Calculated properties

Crystal  Space group  Case  experimental value  Functional  Remark  Result
ZrTi2S6  P-3m1  neutral v_S (site 1 of 3), pure-element reservoirs, 36-atom supercell  -  r²SCAN+D3(BJ)  -  energy of formation 3.7 eV
ScLiS2  R-3m  (11-20) surface, 7.4 Å thick film  -  HSE06 hybrid DFT  -  electron affinity χ 3.0 eV
boron nitride  Fmm2  neutral v_N, 24 atoms/cell  undoped BN (phase not stated): band gap = 6.0 eV  rev-vdW-DF2  doubtful: the moment doesn't fit the electron count, so bands are partly filled on this k-mesh  calculated largest spacing between adjacent energy levels near the Fermi level 2.420 eV; calculated electronic gap between occupied and empty levels 0.000 eV
ZrP2  Pnma  (010) surface, 3.5 Å film  -  DFT (PBEsol)  -  mean distance to the closest neighbouring atom 2.333 Å; separation of the film's two opposite outermost atomic planes 2.074 Å; minimum atomic pair distance r_min 2.215 Å
AlGa2In2PAs4  Cm  -  -  DFT-LDA  doubtful: it includes the strain energy of another functional's geometry  formation enthalpy -0.3 eV per atom
HgCdSSe  P3m1  neutral v_Hg, 36 atoms/cell  -  DFT-LDA  -  mean outward displacement of first-shell atoms from the defect site -0.304 Å; max. displacement of host atoms 0.361 Å
In2Sc6CN  Fm-3m  -  -  DFT (PBE)  -  calculated band gap 0.0 eV
AlGa2As2Sb  Imm2  -  -  DFT (PBEsol)  -  m_h* (harmonic average over directions) 0.089 mₑ; polycrystalline shear modulus in the Voigt-Reuss-Hill approximation 36.65 GPa; isotropic Young's modulus in the Voigt–Reuss–Hill (VRH) scheme 92.10 GPa; Poisson's ratio (Hill) 0.257; Vickers hardness (empirical model) 5.534 GPa